First-principles data

compound, space group, case, functional, strain energy [meV atom⁻¹], uniaxial normal stress (compression negative) [GPa]
HfZrTiGeO8, I-4, -1.5% uniaxial strain along [001], PBEsol, 2.269, -4.428